Simulation summary

MgAl2O4 (Cmcm) / SCAN (remark: doubtful: it includes the strain energy of another functional's geometry) / total energy with respect to the Fd-3m structure 96.93 meV per atom